First-principles data

DFT (r2SCAN) gives Hf2NbGe (space group P4/mmm, #123) an intensity reflection coefficient at 450 nm of 50 %, an intensity reflection coefficient at 550 nm of 49 %, an intensity reflection coefficient at 633 nm of 52 % and an intensity reflection coefficient at 650 nm of 53 %.